formula  case  theory  remark  stable charge with the Fermi level at the VBM of monoclinic HfO2 [e]  stable charge with the Fermi level at the CBM of monoclinic HfO2 [e]
O vacancy with 2 La substituting for 2 adjacent Hf near the monoclinic HfO2(001)/amorphous SiO2 interface  0.2 Å into the monoclinic HfO2 from interface 1  DFT-HSE06  one site in one model; shallow levels aren't counted; the defect moves or rebonds away from this site  0.00  -2